compound & case & theory & remark & segregation energy from the same sort of site in bulk TiSi2 (negative if bound) (most stable site) [eV] \\
\hline
Mn-for-Ti substitution at the (131) twin boundary of C54-TiSi$_{2}$ & 1.37 solute atoms per nm², with a the shortest axis and c the longest & r²SCAN & not checked against measurements & -0.30 \\